Simulation summary

Crystal, Method, Remark, Result
KZnF₃ (110) with a GdScO₃ (001) overlayer, r2SCAN+rVV10 with HSE06 band edges, 4f levels left out, valence offset (film less substrate) 2.10 eV; conduction offset (film less substrate) 2.00 eV
Zr (0001)/K₂O (111) Schottky contact, r2SCAN+rVV10 with HSE06 band edges, this method failed a lab check: a barrier's change between two metals on one substrate, electron barrier 2.55 eV; hole barrier 0.67 eV
Pm-3m HoTl(111) on P21/c La2Si2O7(001), r2SCAN+rVV10 with HSE06 band edges, this method failed a lab check: a barrier's change between two metals on one substrate; 4f levels left out, electron barrier 1.17 eV; hole barrier 5.78 eV
InF₃ (01-12) with a GeSb₂Te₄ (0001) overlayer, r2SCAN+rVV10, -, work of separation 0.12 J/m²; shortest distance across 2.73 Å; interface dipole -0.23 eV